| Formula | Symmetry | System | Theory | Remark | Result |
|---|---|---|---|---|---|
| AuSi2N3 | Cmc21 | (100) plane strained biaxially by +1.2% | GGA-PBEsol | - | energy relative to the unstrained cell 2.622 meV/atom; mean in-plane stress, positive in tension 3.597 GPa |
| Ru-Cu-Al compound RuCuAl2 | Cmmm | (100) biaxial strain, ε∥ = -1.5%, ε⊥ = 0 | GGA-PBEsol | doubtful | energy relative to the unstrained cell 7.699 meV/atom |
| Co-Cu compound CoCu | P-6m2 | (11-20) biaxial strain, ε∥ = -2.4%, ε⊥ = 0 | GGA-PBEsol | doubtful | energy relative to the unstrained cell 18.07 meV/atom |
| Mo-Ag compound MoAg | Cmmm | (100) plane strained biaxially by -2.4% | PET-OMat-S (machine-learned potential) | - | energy relative to the unstrained cell 0.919 meV/atom; mean in-plane stress, positive in tension -0.189 GPa |
| Si4CGe3 | Pm | uniaxial [001] strain of +1.2% | PET-MAD-S 1.6 (machine-learned potential) | - | energy relative to the unstrained cell 1.770 meV/atom; uniaxial stress, positive in tension 2.503 GPa |
| CdSnSiGeO7 | P1 | uniaxial [010] strain of +2.4% | PET-OMAD-S (machine-learned potential) | - | energy relative to the unstrained cell 2.787 meV/atom; uniaxial stress, positive in tension 3.029 GPa |
| NaInI2O6 | Pc | (001) plane strained biaxially by -0.75% | GGA-PBEsol | - | energy relative to the unstrained cell 0.700 meV/atom; mean in-plane stress, positive in tension -0.529 GPa |
| ordered Hg0.4Mg0.6S0.8Se0.2 | R3m | (0001) biaxial strain, ε∥ = +2%, ε⊥ = 0 | SevenNet-0 (machine-learned potential) | - | energy relative to the unstrained cell 6.378 meV/atom; mean in-plane stress, positive in tension 1.938 GPa |
| calcium zirconium cobalt silicide (CaZrCo4Si4) | C2/m | uniaxial [010] strain of -1.5% | GGA-PBEsol | - | energy relative to the unstrained cell 2.140 meV/atom; uniaxial stress, positive in tension -3.093 GPa |
| wurtzite zinc sulphide | P63mc | (10-10) plane strained biaxially by -0.75% | Stillinger-Weber (force field) | - | energy relative to the unstrained cell 0.718 meV/atom; mean in-plane stress, positive in tension -0.780 GPa |
| Mo4Se3S5 | Cm | -1.2% biaxial strain in the (100) plane | PET-OMat-S+D3(BJ) (machine-learned potential) | - | energy relative to the unstrained cell 3.997 meV/atom; mean in-plane stress, positive in tension -2.962 GPa |
| Ge2SeTe | Cm | +2% biaxial strain in the (010) plane, other dimensions held | GGA-PBEsol | - | energy relative to the unstrained cell 5.789 meV/atom; mean in-plane stress, positive in tension 1.905 GPa |
| ordered Al0.75Ga0.25As | P-43m | (111) plane strained biaxially by +3% | GFN1-xTB (tight binding) | - | energy relative to the unstrained cell 14.30 meV/atom; mean in-plane stress, positive in tension 3.217 GPa |
| Pd-Pt-Ni compound PdPtNi6 | P4/mmm | sheared by +2.25% between the [001] and [110] axes | PET-OMat-S (machine-learned potential) | - | energy relative to the unstrained cell 2.153 meV/atom; shear stress 2.545 GPa |
| tungsten titanium niobium oxide (WTiNb2O8) | Pm | uniaxial [001] strain of -0.5% | PET-OMat-S (machine-learned potential) | - | energy relative to the unstrained cell 0.137 meV/atom; uniaxial stress, positive in tension -0.716 GPa |
| α-gallium(III) oxide | R-3c | (0001) plane strained biaxially by +0.8% | MACE-MPA-0 (machine-learned potential) | - | energy relative to the unstrained cell 1.629 meV/atom; mean in-plane stress, positive in tension 3.242 GPa |
| ordered PtGe0.5Si0.5 | Pmn21 | (010) plane strained biaxially by -0.5% | SevenNet-l3i5 (machine-learned potential) | - | energy relative to the unstrained cell 0.259 meV/atom; mean in-plane stress, positive in tension -0.537 GPa |
| magnesium scandium aluminum oxide (MgScAlO4) | R3m | uniaxial [11-20] strain of -0.8% | GGA-PBEsol | - | energy relative to the unstrained cell 0.477 meV/atom; uniaxial stress, positive in tension -1.612 GPa |
| Ag-Pd-Sn compound Ag2PdSn | Pm | (100) biaxial strain, ε∥ = -1.5%, ε⊥ = 0 | CHGNet 0.3.0 (machine-learned potential) | doubtful: it relaxed to a cell whose proportions differ from the given one's by over 8% | energy relative to the unstrained cell 5.259 meV/atom; mean in-plane stress, positive in tension -3.120 GPa |
| nitratine (sodium nitrate) | R-3c | +1% [11-20] uniaxial strain, lateral dimensions fixed | GGA-PBE | - | energy relative to the unstrained cell 0.250 meV/atom; uniaxial stress, positive in tension 0.589 GPa |
| Ta-W-Ru compound Ta3W2Ru5 | P2/m | (001) plane strained biaxially by +1% | MACE-MPA-0 (machine-learned potential) | - | energy relative to the unstrained cell 4.308 meV/atom; mean in-plane stress, positive in tension 4.332 GPa |
| L12-ordered Fe3Pt | - | (001) biaxial strain, ε∥ = +2.4%, ε⊥ = 0 | MEAM (force field) | - | energy relative to the unstrained cell 17.77 meV/atom; mean in-plane stress, positive in tension 8.840 GPa |
| Ga2NP | P3m1 | (0001) plane strained biaxially by -1.5% | WC | doubtful: it includes the strain energy of another functional's geometry | energy relative to the unstrained cell 0.805 meV/atom |
| orthorhombic magnesium germanium nitride | Pna21 | (001) plane strained biaxially by +3% | PET-OMat-S (machine-learned potential) | - | energy relative to the unstrained cell 20.02 meV/atom; mean in-plane stress, positive in tension 8.399 GPa |
| ZrGeSi4N8 | R3m | +1% biaxial strain in the (11-20) plane | GFN1-xTB (tight binding) | - | energy relative to the unstrained cell 2.715 meV/atom; mean in-plane stress, positive in tension 4.418 GPa |
| hafnium iron selenide (HfFeSe) | F-43m | uniaxial [111] strain of -1.2% | PET-OMAD-S (machine-learned potential) | - | energy relative to the unstrained cell 0.940 meV/atom; uniaxial stress, positive in tension -1.714 GPa |
| vanadium molybdenum nitride (VMoN2) | P-3m1 | (0001) plane strained biaxially by -2.4% | MACE-MPA-0 (machine-learned potential) | - | energy relative to the unstrained cell 21.79 meV/atom; mean in-plane stress, positive in tension -16.07 GPa |
| hexagonal tantalum disilicide | - | uniaxial [1-100] strain of +1.5% | PET-OMAD-S (machine-learned potential) | - | energy relative to the unstrained cell 2.986 meV/atom; uniaxial stress, positive in tension 4.351 GPa |
| ordered InTe0.5Se0.25S0.25 | P3m1 | (0001) plane strained biaxially by -0.75% | PET-MAD-S 1.6+D3(BJ) (machine-learned potential) | - | energy relative to the unstrained cell 0.856 meV/atom; mean in-plane stress, positive in tension -0.582 GPa |
| ordered Sn0.6Ge0.3Si0.1 | R3m | (0001) plane strained biaxially by +1.6% | MACE-MPA-0 (machine-learned potential) | - | energy relative to the unstrained cell 3.520 meV/atom; mean in-plane stress, positive in tension 1.141 GPa |
| Sn3SSeTe | I4mm | (100) plane strained biaxially by -1% | GGA-PBEsol | - | energy relative to the unstrained cell 1.239 meV/atom; mean in-plane stress, positive in tension -0.735 GPa |
| Sb8Se3Te | P3m1 | -3.6% biaxial strain in the (0001) plane, other dimensions held | r²SCAN | - | energy relative to the unstrained cell 27.01 meV/atom; mean in-plane stress, positive in tension -4.430 GPa |